At the r2SCAN meta-GGA level, Ca<sub>6</sub>Si<sub>2</sub>Bi [Immm, no. 71] shows a plasma frequency of 0.91 eV, a rms Fermi velocity of 1.74 ×10⁵ m/s, a resistivity times mean free path of 112 ×10⁻¹⁶ Ω m², a lowest plasma frequency of 0.86 eV, a highest plasma frequency of 0.94 eV and a resistivity times mean free path along best axis of 106 ×10⁻¹⁶ Ω m².
At the r2SCAN meta-GGA level, TaPt<sub>6</sub>Zn [P4/mmm, no. 123] shows a plasma frequency of 3.43 eV, a rms Fermi velocity of 3.75 ×10⁵ m/s, a resistivity times mean free path of 17.8 ×10⁻¹⁶ Ω m², a lowest plasma frequency of 3.32 eV, a highest plasma frequency of 3.48 eV and a resistivity times mean free path along best axis of 17.4 ×10⁻¹⁶ Ω m².
According to r2SCAN meta-GGA, Y<sub>2</sub>ScAuN [P4/mmm, no. 123] has a plasma frequency of 2.71 eV, a rms Fermi velocity of 3.49 ×10⁵ m/s, a resistivity times mean free path of 26.7 ×10⁻¹⁶ Ω m², a lowest plasma frequency of 1.83 eV, a highest plasma frequency of 3.92 eV and a resistivity times mean free path along best axis of 14.3 ×10⁻¹⁶ Ω m².
At the r2SCAN meta-GGA level, Fe<sub>6</sub>Si<sub>5</sub> [C2/m, no. 12] shows a plasma frequency of 2.61 eV, a rms Fermi velocity of 2.55 ×10⁵ m/s, a resistivity times mean free path of 23.5 ×10⁻¹⁶ Ω m², a lowest plasma frequency of 2.30 eV, a highest plasma frequency of 2.87 eV and a resistivity times mean free path along best axis of 20.2 ×10⁻¹⁶ Ω m².
According to r2SCAN meta-GGA, rock salt ScAs has a plasma frequency of 2.62 eV, a rms Fermi velocity of 7.14 ×10⁵ m/s and a resistivity times mean free path of 52.2 ×10⁻¹⁶ Ω m².
At the r2SCAN meta-GGA level, La<sub>2</sub>ScPd<sub>4</sub>Sn<sub>3</sub> [P-4m2, no. 115] shows a plasma frequency of 2.99 eV, a rms Fermi velocity of 3.10 ×10⁵ m/s, a resistivity times mean free path of 20.9 ×10⁻¹⁶ Ω m², a lowest plasma frequency of 1.88 eV, a highest plasma frequency of 3.42 eV and a resistivity times mean free path along best axis of 16.3 ×10⁻¹⁶ Ω m².
According to r²SCAN+rVV10, AgCr<sub>2</sub>Te<sub>4</sub> [Fd-3m, no. 227] has a plasma frequency of 2.65 eV, a rms Fermi velocity of 4.32 ×10⁵ m/s, a resistivity times mean free path of 33.3 ×10⁻¹⁶ Ω m² and a spin polarisation of current of 2 %.
At the r2SCAN meta-GGA level, Ru2PdGa3 [Cmmm] shows a plasma frequency of 4.73 eV, a rms Fermi velocity of 7.69 ×10⁵ m/s, a resistivity times mean free path of 17.3 ×10⁻¹⁶ Ω m², a lowest plasma frequency of 4.02 eV, a highest plasma frequency of 5.29 eV and a resistivity times mean free path along best axis of 14.2 ×10⁻¹⁶ Ω m².
At the r2SCAN meta-GGA level, Zr<sub>2</sub>Fe<sub>2</sub>In [Cmmm, no. 65] shows a plasma frequency of 3.28 eV, a rms Fermi velocity of 3.66 ×10⁵ m/s, a resistivity times mean free path of 18.2 ×10⁻¹⁶ Ω m², a lowest plasma frequency of 1.84 eV, a highest plasma frequency of 4.14 eV and a resistivity times mean free path along best axis of 11.8 ×10⁻¹⁶ Ω m².
At the r2SCAN meta-GGA level, La<sub>2</sub>Au<sub>4</sub>Ga<sub>3</sub>Si [P-4m2, no. 115] shows a plasma frequency of 4.62 eV, a rms Fermi velocity of 6.20 ×10⁵ m/s, a resistivity times mean free path of 15.0 ×10⁻¹⁶ Ω m², a lowest plasma frequency of 3.30 eV, a highest plasma frequency of 5.15 eV and a resistivity times mean free path along best axis of 12.4 ×10⁻¹⁶ Ω m².
According to r2SCAN meta-GGA, Ca<sub>5</sub>Al<sub>5</sub>Bi [P-6m2, no. 187] has a plasma frequency of 1.17 eV, a rms Fermi velocity of 3.31 ×10⁵ m/s, a resistivity times mean free path of 127 ×10⁻¹⁶ Ω m², a lowest plasma frequency of 0.80 eV, a highest plasma frequency of 1.32 eV and a resistivity times mean free path along best axis of 101 ×10⁻¹⁶ Ω m².
At the r2SCAN meta-GGA level, Hf<sub>2</sub>PtN [Cmcm, no. 63] shows a plasma frequency of 4.15 eV, a rms Fermi velocity of 4.04 ×10⁵ m/s, a resistivity times mean free path of 12.5 ×10⁻¹⁶ Ω m², a lowest plasma frequency of 3.00 eV, a highest plasma frequency of 5.04 eV and a resistivity times mean free path along best axis of 9.66 ×10⁻¹⁶ Ω m².
At the r2SCAN meta-GGA level, Y<sub>2</sub>MgFeC [P4/mmm, no. 123] shows a plasma frequency of 2.41 eV, a rms Fermi velocity of 2.50 ×10⁵ m/s, a resistivity times mean free path of 23.2 ×10⁻¹⁶ Ω m², a lowest plasma frequency of 2.01 eV, a highest plasma frequency of 2.59 eV and a resistivity times mean free path along best axis of 20.0 ×10⁻¹⁶ Ω m².
At the r2SCAN meta-GGA level, Sr<sub>3</sub>Au<sub>2</sub>Ga<sub>3</sub> [Cmcm, no. 63] shows a plasma frequency of 2.96 eV, a rms Fermi velocity of 3.50 ×10⁵ m/s, a resistivity times mean free path of 21.6 ×10⁻¹⁶ Ω m², a lowest plasma frequency of 2.00 eV, a highest plasma frequency of 3.91 eV and a resistivity times mean free path along best axis of 13.6 ×10⁻¹⁶ Ω m².
According to r²SCAN+rVV10, Y<sub>4</sub>As<sub>3</sub> [R-3m, no. 166] has a plasma frequency of 1.92 eV, a rms Fermi velocity of 2.86 ×10⁵ m/s, a resistivity times mean free path of 43.9 ×10⁻¹⁶ Ω m², a lowest plasma frequency of 1.63 eV, a highest plasma frequency of 2.04 eV and a resistivity times mean free path along best axis of 39.9 ×10⁻¹⁶ Ω m².
At the r²SCAN+rVV10 level, Nb<sub>2</sub>PtSe<sub>4</sub>S<sub>2</sub> [C2/m, no. 12] shows a plasma frequency of 2.16 eV, a rms Fermi velocity of 4.84 ×10⁵ m/s, a resistivity times mean free path of 55.3 ×10⁻¹⁶ Ω m², a lowest plasma frequency of 0.36 eV, a highest plasma frequency of 3.59 eV and a resistivity times mean free path along best axis of 21.0 ×10⁻¹⁶ Ω m².
At the r2SCAN meta-GGA level, CaLaPd<sub>2</sub>Zn<sub>2</sub> [P-3m1, no. 164] shows a plasma frequency of 4.31 eV, a rms Fermi velocity of 4.46 ×10⁵ m/s, a resistivity times mean free path of 13.7 ×10⁻¹⁶ Ω m², a lowest plasma frequency of 3.19 eV, a highest plasma frequency of 4.77 eV and a resistivity times mean free path along best axis of 11.6 ×10⁻¹⁶ Ω m².
At the r2SCAN meta-GGA level, La<sub>3</sub>Cu<sub>4</sub>Ag<sub>2</sub> [C2/m, no. 12] shows a plasma frequency of 4.56 eV, a rms Fermi velocity of 5.42 ×10⁵ m/s, a resistivity times mean free path of 13.4 ×10⁻¹⁶ Ω m², a lowest plasma frequency of 3.73 eV, a highest plasma frequency of 4.99 eV and a resistivity times mean free path along best axis of 11.2 ×10⁻¹⁶ Ω m².
According to r2SCAN meta-GGA, MoFe<sub>14</sub>Si [Cmmm, no. 65] has a plasma frequency of 3.43 eV, a rms Fermi velocity of 2.99 ×10⁵ m/s, a resistivity times mean free path of 14.4 ×10⁻¹⁶ Ω m², a lowest plasma frequency of 2.54 eV, a highest plasma frequency of 3.89 eV and a resistivity times mean free path along best axis of 11.9 ×10⁻¹⁶ Ω m².
At the r2SCAN meta-GGA level, TiCuAl [P-62m, no. 189] shows a plasma frequency of 2.40 eV, a rms Fermi velocity of 2.14 ×10⁵ m/s, a resistivity times mean free path of 19.5 ×10⁻¹⁶ Ω m², a lowest plasma frequency of 2.29 eV, a highest plasma frequency of 2.61 eV and a resistivity times mean free path along best axis of 17.7 ×10⁻¹⁶ Ω m².
According to r2SCAN meta-GGA, CoRh<sub>2</sub>Ir<sub>9</sub> [P4/mmm, no. 123] has a plasma frequency of 5.09 eV, a rms Fermi velocity of 3.77 ×10⁵ m/s, a resistivity times mean free path of 7.96 ×10⁻¹⁶ Ω m², a lowest plasma frequency of 4.48 eV, a highest plasma frequency of 5.37 eV and a resistivity times mean free path along best axis of 7.35 ×10⁻¹⁶ Ω m².
According to r2SCAN meta-GGA, V2Pd4Pt3 [C2/m] has a plasma frequency of 2.57 eV, a rms Fermi velocity of 2.15 ×10⁵ m/s, a resistivity times mean free path of 17.9 ×10⁻¹⁶ Ω m², a lowest plasma frequency of 1.94 eV, a highest plasma frequency of 3.38 eV and a resistivity times mean free path along best axis of 10.7 ×10⁻¹⁶ Ω m².
At the r2SCAN meta-GGA level, HoRu₂Ge₂ [I4/mmm, tetragonal] shows a plasma frequency of 4.40 eV, a rms Fermi velocity of 5.63 ×10⁵ m/s, a resistivity times mean free path of 15.0 ×10⁻¹⁶ Ω m², a lowest plasma frequency of 3.83 eV, a highest plasma frequency of 5.37 eV and a resistivity times mean free path along best axis of 10.5 ×10⁻¹⁶ Ω m².
At the r2SCAN meta-GGA level, Mg<sub>4</sub>Au<sub>2</sub>Ge [R-3m, no. 166] shows a plasma frequency of 5.53 eV, a rms Fermi velocity of 9.20 ×10⁵ m/s, a resistivity times mean free path of 15.2 ×10⁻¹⁶ Ω m², a lowest plasma frequency of 5.24 eV, a highest plasma frequency of 5.67 eV and a resistivity times mean free path along best axis of 14.6 ×10⁻¹⁶ Ω m².